Calculated properties

[PBEsol] CaPt2Zn4 (P42/mnm), neutral Zn vacancy: change in total cell magnetization due to one vacancy = 0.00 μ_B
[r2SCAN+U] V2O3 (C2/c), (11-1) surface: E_surf = 1.42 J/m^2
[r2SCAN+U] NiSeO4 (Cmcm): E_f = -0.99 eV/atom
[r²SCAN] InIr2O6 (P21/m), interstitial P: lattice volume expansion due to a single phosphorus interstitial = 19.3 Å3, change in the cell's net magnetic moment due to a single phosphorus interstitial = 1.33 μ_B
[r²SCAN] Ru4Ir3 (P63/m), (12-30) surface: E_surf = 3.06 J/m^2
[r²SCAN] LiSrYS3(101) surface (Pnma): valence band maximum below the vacuum level = 5.48 eV
[r²SCAN] YSc5N5 (Cm): average volume per atom = 13.2 A^3/atom
[r²SCAN] KGeSb (P63mc): E_f = -0.34 eV/atom
[HSE06] Ag2TeBr6 (R-3): calculated band gap = 2.86 eV
[r²SCAN] Er2Fe3Si5 (P4/mnc) (remark: 4f moments left out; the magnetic order is undecided): magnetic moment = 0.00 μ_B/atom
[r²SCAN] Sr2CuAl7 (P-4m2), C interstitial (C_i): binding energy (BE) of one additional C atom = -1.19 eV, lattice volume expansion due to a single carbon interstitial = 15.5 Å3, change in the cell's net magnetic moment due to a single carbon interstitial = 0.00 μ_B
[r²SCAN] Li2Ga2GeS6 (Fdd2): shear modulus μ = 18 GPa, E = 47 GPa
[r²SCAN] Y4MgPd(311) surface (F-43m): E_surf = 1.10 J/m^2
[the RPA on formation and cohesion (on r2SCAN's orbitals)] BaCu (P63/mmc): ΔEf^RPA = -0.06 eV/atom, cohesive energy in the random-phase approximation = 2.59 eV/atom
[HSE06 with spin-orbit coupling] HgZn3Te4 (Pmn21): calculated band gap = 1.35 eV
[the study of a defect (r2SCAN+rVV10, against HSE06's band edges)] MgHgTe2 (R3m), H interstitial (H_i): E_f(defect) at EF = (EV + EC)/2 for the most favorable chemical potentials = 1.47 eV
[HSE06] BaRu2O6 (P-31m): calculated minimum direct energy gap = 2.29 eV, volumetric mass density = 5.42 g/cm^3, E_compound − E_competing phases = -47 meV atom⁻¹
[r²SCAN] D024 ZrPd3(0001) surface: non-dissociative H2S adsorption energy with the r2SCAN functional = -0.68 eV
[r²SCAN] Mn6AlGe (P4/mmm), (113) surface: E_surf = 1.55 J/m^2
[r2SCAN+rVV10] As4Te3S3 (Cm): E_f = -0.05 eV/atom
[r²SCAN] Bi2PdO4 (P4/ncc): volumetric mass density = 8.77 g/cm^3, E_compound − E_competing phases = -15 meV atom⁻¹, energy of cohesion = 3.96 eV/atom [observed: density = 8.937 g/cm³ (tetragonal, Bi2CuO4 type, X-ray density, X-ray diffraction)]
[r²SCAN] Zr8O3N2 (C2/m): Wulff shape elongation = 1.02, flatness of the Wulff polyhedron = 1.09, proportion of the equilibrium particle surface occupied by the dominant facet type = 19 %, mean specific surface energy of the Wulff polyhedron = 1.79 J/m^2, 5 nm particle formation energy = -1.722 eV/atom, sphericity (Wulff construction) = 0.95
[HSE06] BeZnSi2As4 (I-4): calculated band gap = 1.77 eV
[r2SCANh] RbBiTe2 (R-3m): E_f = -0.74 eV/atom